Task: estimate the DFT (r2SCAN) result for an O atom (bonded to 1 In, 1 Ga and 1 Zn; 3.71 Å from the defect) at an O vacancy holding one H (charge -1; as H on metal; the missing O was bonded to 2 In, 1 Ga and 1 Zn; nearest metals In at 1.9 Å, Ga at 1.9 Å, Zn at 2.0 Å, In at 2.7 Å and Ga at 3.6 Å) in InGaZnO4 quenched into the amorphous state at 270 K ps⁻¹ (remark: such values missed their lab check; a learned potential made the glass; it may ionize in a larger cell; metals trap two of the electrons, and in HSE06 such forms are almost never as stable as charge +1).
Answer: NQCC C_Q for ¹⁷O 5.56 MHz and η (EFG) 0.50